Compound; Space group; Case; Method; Result
C54 titanium digermanide; Fddd, orthorhombic; (100) surface plane, film thickness 7.5 Å; PBE; DOS near EF (about ±0.2 eV) 0.834 states/eV per atom
Mg-Zn-Pd compound Mg2ZnPd; Fm-3m, cubic; (110) surface plane, film thickness 11.4 Å; PBE; DOS near EF (about ±0.2 eV) 0.400 states/eV per atom
Co-Ni-Al compound CoNiAl2; P4/mmm, tetragonal; -; PBEsol; "DOS near EF (about ±0.2 eV) 0.587 states/eV per atom; mean carrier speed at the Fermi energy 3.558 10⁵ m/s"
La-Cu compound LaCu2; P6/mmm, hexagonal; (10-11) surface plane, film thickness 10.5 Å; PBE+D3(BJ); DOS near EF (about ±0.2 eV) 0.784 states/eV per atom
niobium metal; -; (111) surface plane, film thickness 12.3 Å; optB88-vdW; DOS near EF (about ±0.2 eV) 1.101 states/eV per atom
W-Mo compound WMo; Cmmm, orthorhombic; -; LDA; "DOS near EF (about ±0.2 eV) 0.557 states/eV per atom; mean carrier speed at the Fermi energy 7.796 10⁵ m/s"
platinum ditelluride; P-3m1, trigonal; (11-20) surface plane, film thickness 10.1 Å; PBE; DOS near EF (about ±0.2 eV) 0.447 states/eV per atom
α-O4Sr2V; -; (001) surface plane, film thickness 19.2 Å; PBEsol; "DOS near EF (about ±0.2 eV) 0.361 states/eV per atom; degree of spin polarisation around EF 83.73 %; maximum site-projected spin moment 0.769 Bohr magnetons"